Simulation summary

compound  system  method  remark  result
reaction Pt(MeCp)(CH3)3* + H* → Pt(MeCp)(CH3)2* + CH4* on Pt(111)  -  harmonic transition-state theory on RPBE//rev-vdW-DF2  -  log10 of the forward rate constant in site⁻¹ s⁻¹ at 200 °C and unit coverages -0.9; log10 of the forward rate constant in site⁻¹ s⁻¹ at 300 °C and unit coverages 1.6; log10 of the forward rate constant in site⁻¹ s⁻¹ at 400 °C and unit coverages 3.4
the reaction NiCl2* → NiCl* + Cl* on Al/Ni-terminated NiAl(110) precovered with 7.5 Cl per nm²  0.94 nm² cell  harmonic transition-state theory on optB88-vdW//rev-vdW-DF2  the same calculation in rev-vdW-DF2 missed its lab check on clean surfaces' barriers; an adsorbed state may be short-lived; the saddle has no imaginary mode on a rigid slab; the layer rearranges into a higher form than its reference, and a lower one may exist  log10 kf(200 °C) in s⁻¹ 10.0; log10 kf(300 °C) in s⁻¹ 10.5; log10 kf(400 °C) in s⁻¹ 10.9
the reaction CH3N(CH2)CH2* → CH2NCH2* + CH3* on Al/Cu-terminated η2-CuAl(001) (axes b < c < a)  -  harmonic transition-state theory on RPBE//rev-vdW-DF2  a stray imaginary mode, so a lower structure may lie near  log10 kf(200 °C) in s⁻¹ -3.3; log10 kf(300 °C) in s⁻¹ -0.2; log10 kf(400 °C) in s⁻¹ 2.1; log₁₀(k_−1/s⁻¹), reverse step, per site with θ = 1 for each reacting adsorbate, T = 300 °C -6.6
CH2NH(ads) → CH2(ads) + NH(ads) on mixed-terminated (Si/Ti) Ti5Si3(0001)  -  harmonic transition-state theory on RPBE//rev-vdW-DF2  the program warned about an electronic state  log10 kf(200 °C) in s⁻¹ 5.5; log10 kf(300 °C) in s⁻¹ 6.9; log10 kf(400 °C) in s⁻¹ 7.9; log₁₀(k_−1/s⁻¹), reverse step, per site with θ = 1 for each reacting adsorbate, T = 300 °C -8.2; log10 of the probability of reaction per surface impingement from the gas at 300 °C 0.0